## WF₆ on clean Si₀.₅Ge₀.₅(100)-p(2×2) with buckled dimers, non-dissociative adsorption, θ = 0.82 nm⁻²
r2SCAN+rVV10 results
remark: the gap nearly closes, so it's sensitive to the cell and method; one random arrangement of the alloy; at best metastable, as a reacted form is lower in r2SCAN+rVV10
length of the shortest adsorbate-to-surface F-Ge bond: 2.03 Å
length of the shortest adsorbate-to-surface F-Si bond: 1.77 Å
largest adsorption-induced change in W-F bond length: 0.296 Å